Calculated properties

Task: estimate the r2SCAN with HSE06's shift result for amorphous Ge25Sb5Se70 (remark: a learned potential made the glass; this method failed a lab check: Tauc gap, between like materials).
Answer: computed E_Tauc 1.72 eV

Task: estimate the r2SCAN with HSE06's shift result for amorphous SnO2-Ga2O3-ZrO2 (molar ratio 72.9:10.5:16.6) (remark: a learned potential made the glass).
Answer: computed E_Tauc 2.92 eV and refractive index at 633 nm 2.051

Q: What does r2SCAN with HSE06's shift give for amorphous Al82Ta18 oxide (remark: a learned potential made the glass)?
A: The computed E_Tauc is 5.28 eV and the refractive index at 633 nm is 1.784.

Q: What does r2SCAN with HSE06's shift give for amorphous Si0.52Y0.21Mg0.17Al0.1O1.22N0.3 (remark: a learned potential made the glass)?
A: The computed E_Tauc is 5.25 eV and the refractive index at 633 nm is 1.773.

Task: estimate the r2SCAN with HSE06's shift result for amorphous SnO2-HfO2-In2O3-WO3 (molar ratio 60.3:25.4:5.8:8.5) (remark: a learned potential made the glass).
Answer: computed E_Tauc 3.37 eV and refractive index at 633 nm 2.064

Q: What does r2SCAN with HSE06's shift give for amorphous Ta2O5-SiO2 (molar ratio 38.9:61.1) (remark: a learned potential made the glass)?
A: The computed E_Tauc is 5.01 eV and the refractive index at 633 nm is 1.785.

Q: What does r2SCAN with HSE06's shift give for amorphous TiO2-Ta2O5 (molar ratio 84.4:15.6) (remark: a learned potential made the glass)?
A: The computed E_Tauc is 4.13 eV and the refractive index at 633 nm is 2.345.

Q: What does r2SCAN with HSE06's shift give for amorphous Si0.81Al0.19O1.16N0.5 (remark: a learned potential made the glass)?
A: The computed E_Tauc is 5.76 eV and the refractive index at 633 nm is 1.691.

Task: estimate the r2SCAN with HSE06's shift result for amorphous SiO2-Al2O3-CaO (molar ratio 57.8:20.5:21.7) (remark: a learned potential made the glass).
Answer: computed E_Tauc 6.46 eV and refractive index at 633 nm 1.574

Task: estimate the r2SCAN with HSE06's shift result for amorphous Hf0.62La0.22Zr0.16O1.59N0.2 (remark: a learned potential made the glass).
Answer: computed E_Tauc 4.17 eV and refractive index at 633 nm 2.188

Task: estimate the r2SCAN with HSE06's shift result for amorphous La2O3-Al2O3-ZrO2-Sc2O3 (molar ratio 42.2:19.8:27.6:10.3) (remark: a learned potential made the glass).
Answer: computed E_Tauc 5.38 eV and refractive index at 633 nm 2.015

Task: estimate the r2SCAN with HSE06's shift result for amorphous HfO2-La2O3-ZrO2 (molar ratio 62.7:30.7:6.5) (remark: a learned potential made the glass).
Answer: computed E_Tauc 5.34 eV and refractive index at 633 nm 2.064